Calculated properties

When the etch step *Hf + *NH2 + HCl(g) → *Hf-Cl + NH3(g) (HCl turning NH2 into NH3) on aminated monoclinic HfO2(001) with bridging NH2 at 3.8 per nm² and bridging OH at 3.8 per nm² (surface area of 1.06 nm² per cell) is calculated with r2SCAN+rVV10 (remark: the surface is metastable, as it has a lower form), the product-state length of the new Hf-Cl bond is 2.53 Å.